{"compound": "ZnMg₂O₃", "space_group": "P3m1, trigonal", "system": "+1.6% biaxial strain in the (0001) plane", "method": "DFT (LDA)", "hole mass (harmonic mean over directions) [m_e]": 1.086, "energy relative to the unstrained cell [meV/atom]": 3.017, "mean in-plane stress, positive in tension [GPa]": 2.497}
{"compound": "B₆P₅N", "space_group": "Cm, monoclinic", "method": "DFT (LDA)", "hole mass (harmonic mean over directions) [m_e]": 0.320}
{"compound": "AlInS₃", "space_group": "R32, rhombohedral", "method": "DFT-PBE", "hole mass (harmonic mean over directions) [m_e]": 0.690}
{"compound": "In₃ScO₆", "space_group": "Cm, monoclinic", "method": "optB86b-vdW", "remark": "doubtful", "hole mass (harmonic mean over directions) [m_e]": 2.232}